Simulation summary

Calculations on RbK2AuO in P4/mmm with MACE-MPA-0 (machine-learned potential) (remark: doubtful: the cell and its end members may not have kept one structure) yield an enthalpy of mixing ΔH_mix from the Pm-3m end members K3AuO and Rb3AuO of 3.966 meV per atom.